DFT results

According to DFT-r2SCAN, Tc3CN (P63mc) has a compression modulus of 372 GPa.
At the r2SCAN+rVV10 level, Sn₂Sr₆NF (Fm-3m, no. 225) shows a compression modulus of 43 GPa.
At the DFT-r2SCAN level, Al2B3O7(OH) (Fmm2) shows a compression modulus of 249 GPa.
According to DFT-r2SCAN, MgCrSi (P4/nmm) has a compression modulus of 76 GPa.
According to DFT-r2SCAN, Ti3Rh2 (I4/mmm) has a compression modulus of 182 GPa.
According to r2SCAN+rVV10, BiCs₃Te₃ (P2₁3, no. 198) has a compression modulus of 9 GPa.
At the r2SCAN+U+rVV10 level, MoF₄ (I4/mmm, no. 139) shows a compression modulus of 67 GPa.
At the r2SCAN+U+rVV10 level, Rh₂CoF₁₂ (R-3, no. 148) shows a compression modulus of 27 GPa.
According to r2SCAN+U, CrGaFe₂O₆ (Pna2₁, no. 33) has a compression modulus of 195 GPa.
According to DFT-r2SCAN, Sn₂Nb₂Zr₃As (I4/m, no. 87) has a compression modulus of 134 GPa.
According to DFT-r2SCAN, V₅Li₈S₁₄ (P2₁/m, no. 11) has a compression modulus of 51 GPa.
According to DFT-r2SCAN, AlPtSc (I4mm, no. 107) has a compression modulus of 123 GPa.
At the DFT-r2SCAN level, Pd₃FeSi₂ (P2₁/m, no. 11) shows a compression modulus of 183 GPa.
At the DFT-r2SCAN level, KSbF₆ (Fm-3m, no. 225) shows a compression modulus of 16 GPa.
According to r2SCAN+U, CoCuCsF₆ (C2/c, no. 15) has a compression modulus of 53 GPa.
According to DFT-r2SCAN, Zn₄VTi (F-43m, no. 216) has a compression modulus of 116 GPa.
According to r2SCAN+U+rVV10, Co₂B₆O₁₂F₃N (P1, no. 1) has a compression modulus of 60 GPa.
According to r2SCAN+U, NbMoO4 (Cmmm) has a compression modulus of 222 GPa.
According to r2SCAN+U, Mo₂OF₄ (Cc, no. 9) has a compression modulus of 76 GPa.
At the DFT-r2SCAN level, ZrAl₆Sr₇O₁₈ (R-3, no. 148) shows a compression modulus of 152 GPa.
According to r2SCAN+U, MoMn₃O₆ (R-3, no. 148) has a compression modulus of 135 GPa.
At the DFT-r2SCAN level, AlV₃Li₂C₂₈S₈ (R-3, no. 148) shows a compression modulus of 92 GPa.
According to DFT-r2SCAN, Fe₂Mg₈O₁₁ (C222, no. 21) has a compression modulus of 164 GPa.
At the DFT-r2SCAN level, Ga₄RhLi₁₁ (P-43m, no. 215) shows a compression modulus of 33 GPa.
At the r2SCAN+rVV10 level, Mn₃Cu₂Te₄ (I-42m, no. 121) shows a compression modulus of 46 GPa.
According to r2SCAN+rVV10, Cs2K2PtC2I2 (C2/m) has a compression modulus of 21 GPa.
At the DFT-r2SCAN level, Fe₃H (P4/nmm, no. 129) shows a compression modulus of 171 GPa.
At the DFT-r2SCAN level, IrCo (I4₁/amd, no. 141) shows a compression modulus of 268 GPa.
According to DFT-r2SCAN, TiMn₂Te₄ (Cmmm, no. 65) has a compression modulus of 39 GPa.
At the r2SCAN+rVV10 level, Cs6Te2S (I4/mmm) shows a compression modulus of 13 GPa.
According to r2SCAN+U, Sc₂FeCuO₅ (Pna2₁, no. 33) has a compression modulus of 158 GPa.
According to DFT-r2SCAN, RbSbO₃ (P-31c, no. 163) has a compression modulus of 68 GPa.